First-principles data

Compound  Symmetry  System  Functional  Remark  Result
TlF  Cmcm, No. 63  -  LDA  doubtful: it includes the strain energy of another functional's geometry  energy relative to the Pbcm structure 17.71 meV/atom
ordered YTe0.5S0.5  R-3m, No. 166  -  PET-MAD-S 1.6 (machine-learned potential)  -  volume 25.0 Å³/atom
Ru2Pd3Pt3  C222, No. 21  -  GGA-PBEsol  -  calculated band gap 0.00 eV
NbMoCu2Al4  C222, No. 21  -  LDA  -  calculated band gap 0.00 eV
C28H32ZnO9  C2, No. 5  -  r2SCAN+D3(BJ)  -  volume 8.8 Å³/atom
Nb4GaC3  P63/mmc  -0.8% biaxial strain in the (0001) plane  r²SCAN  -  strain normal to the (0001) plane 0.662 %
Cu2SnGeO6  Pmm2  -1.5% biaxial strain in the (001) plane, other dimensions held  OFR2  -  density of states within about 0.2 eV of the Fermi level 0.471 states/eV per atom
HfTaSi2C4  P3m1, No. 156  -  GGA-PBEsol  -  reflectance at 589 nm 33.99 %; refractive index at 589 nm 3.268; extinction coefficient at 589 nm 1.260; refractive index at 193 nm 2.338; extinction coefficient at 193 nm 2.327